With LAK on r²SCAN geometries, we obtain for a Zn atom (bonded to 4 O; 3.68 Å from the defect) at an O vacancy holding one H (charge -1; as H on metal; the missing O was bonded to 1 Ga and 2 Zn; nearest metals Zn at 1.3 Å, Zn at 2.0 Å, Ga at 2.7 Å, Ga at 3.2 Å and Ga at 3.4 Å) in amorphous Ga-Zn-O with Ga:Zn = 1:2 (remark: such values missed their lab check; a learned potential made the glass; metals trap two of the electrons, and in HSE06 such forms are almost never as stable as charge +1) a ⁶⁷Zn quadrupole coupling constant (C_Q) of 19.8 MHz.
Calculations on a Zn atom (bonded to 4 O; 3.56 Å from the defect) at an O vacancy (charge +2; the missing O was bonded to 2 In and 2 Zn; nearest metals Zn at 2.0 Å, In at 2.4 Å, Zn at 2.6 Å, In at 2.9 Å and Zn at 3.3 Å) in amorphous In-Zn-O with In:Zn = 1:5 with LAK on r²SCAN geometries (remark: such values missed their lab check; a learned potential made the glass) yield a ⁶⁷Zn quadrupole coupling constant (C_Q) of 10.6 MHz.
With HSE06 on r²SCAN geometries, we obtain for a Zn atom (bonded to 4 O at 1.86 to 2.00 Å) in amorphous Ga-Zn-O with Ga:Zn = 1:1 (defect-free quenched configuration #4) (remark: such values missed their lab check; a learned potential made the glass) a ⁶⁷Zn quadrupole coupling constant (C_Q) of -14.6 MHz.
Calculations on a Zn atom (bonded to 4 O; 2.37 Å from the defect) at interstitial H (charge -1; as a hydroxyl; nearest metals Zn at 2.3 Å, Zn at 2.4 Å, Zn at 2.6 Å, Ga at 2.6 Å and Zn at 2.6 Å) in amorphous Ga-Zn oxide (Ga:Zn = 1:5) with LAK on r²SCAN geometries (remark: such values missed their lab check; a learned potential made the glass; metals trap two of the electrons, and in HSE06 such forms are almost never as stable as charge +1; includes a lasting rearrangement of the glass) yield a ⁶⁷Zn quadrupole coupling constant (C_Q) of 16.5 MHz.
With r2SCAN meta-GGA, we obtain for a Zn atom (bonded to 4 O; 3.00 Å from the defect) at interstitial H (charge -1; as H on metal; nearest metals Zn at 1.6 Å, Zn at 1.9 Å, In at 2.2 Å, Zn at 3.0 Å and In at 3.4 Å) in amorphous In-Zn-O with In:Zn = 1:2 (remark: such values missed their lab check; a learned potential made the glass; usually not the lowest form at this charge) a ⁶⁷Zn quadrupole coupling constant (C_Q) of 43.9 MHz and a quadrupolar asymmetry of 0.45.